First-principles data

r2SCAN, harmonic run on WCo2B4 (space group Immm, no. 71) finished: lowest zone-centre optical mode frequency calculated with r2SCAN (negative if imaginary) = 152 cm-1, r2SCAN frequency of the highest-lying Γ phonon before the LO-TO correction = 833 cm-1, lowest cell-doubling phonon frequency (r2SCAN, negative if imaginary) = 87 cm-1, largest imaginary phonon frequency (r2SCAN, given as negative, 0 if none) = 0 cm-1, maximum phonon energy ħω_max (r²SCAN) = 840 cm-1, ⟨ωph⟩ (r2SCAN) = 440 cm-1
HSE run on Al6IrO12 (space group R-3, no. 148), temperature: 300 (remark: without scattering by spins) finished: κph at 300 K along the most thermally conductive direction, from the BTE at the HSE06 level = 10.06 W/mK, isotropic average of κl at 300 K in the absence of isotopic disorder (HSE06 Boltzmann transport calculation) = 9.35 W/mK, HSE06 lattice thermal conductivity in the a direction at 300 K from the phonon BTE = 8.98 W/mK, lattice contribution to the thermal conductivity along b at 300 K (Boltzmann transport, HSE06 hybrid functional) = 8.98 W/mK, HSE06 lattice thermal conductivity κ_lat in the c direction at 300 K from the phonon Boltzmann equation = 10.06 W/mK